Calculated properties

ZnGeSb (No. 164) / optPBE-vdW / heat of formation: 0.06 eV atom⁻¹